Crystal & Symmetry & Method & K$_0$ [GPa] \\
\hline
CdMgSe$_3$Zn & Imm2, no. 44 & PET-MAD-S 1.6 (machine-learned potential) & 52 \\